r²SCAN gives an In atom (bonded to 5 O; 3.74 Å from the defect) at an O vacancy (charge +2; the missing O was bonded to 2 Ga and 1 Zn; nearest metals Zn at 2.8 Å, Ga at 3.0 Å, Ga at 3.1 Å, Ga at 3.1 Å and Zn at 3.1 Å) in InGaZnO$_{4}$ (amorphous, low density, 5.24 g/cm³) (remark: such values missed their lab check, which had only other elements; a learned potential made the glass; includes a lasting rearrangement of the glass) a ¹¹⁵In nuclear quadrupole coupling constant (C_Q) of -332 MHz and a quadrupole asymmetry parameter η of 0.71.